Calculations on a substitutional phosphorus impurity at the oxygen site in InGaZnO$_4$ (space group P2/m) (row-type Ga/Zn arrangement, net charge +1, symmetry strictly C1 but almost Cs) with r²SCAN (remark: the structure may be metastable in r2SCAN) yield a phosphorus–oxygen bond distance in the defect center of 1.703 Å and a total spin moment m$_{spin}$ of 0 Bohr magnetons.
With PBEsol at r2SCAN's lattice, we obtain for a substitutional phosphorus impurity at the oxygen site in monoclinic HfO$_2$ (net charge +1, oxygen site of coordination number 3, defect symmetry C1) a phosphorus–oxygen bond distance in the defect center of 1.790 Å.
Calculations on a P atom (in Cl2OP; bonded to O and 2 Cl, and to Cu of the surface) of reacted POCl3 (split into Cl2OP (on Cu) and Cl (on Cu)) on bare Cu(111) (coverage 1.14 per nm²) with r2SCAN+rVV10 (remark: other products may be lower) yield a bond length d(P-O) of 1.52 Å, a smallest bond length d(P–Cl) of 2.05 Å, a longest P–Cl bond length of 2.18 Å, an adsorbate–surface P–Cu bond length of 2.20 Å and a Δz above the uppermost heavy atom of the adsorbate-free surface of 2.0 Å.
With r2SCAN+rVV10, we obtain for a P atom (bonded to 3 O of the surface) of reacted PCl3 (split into P (on O) and 3 × Cl (on Al)) on bare, unpassivated (0001) surface of the α polymorph of Al$_2$O$_3$ (coverage = 0.73/nm2) (remark: other products may be lower) an adsorbate–surface P–O bond length of 1.68 Å and a Δz above the uppermost heavy atom of the adsorbate-free surface of 0.9 Å.
Calculations on a substitutional phosphorus impurity at the silicon site in sinoite (Si$_2$N$_2$O) (defect charge +1, C1 point symmetry) with PBEsol at r2SCAN's lattice yield a phosphorus–oxygen bond distance in the defect center of 1.569 Å.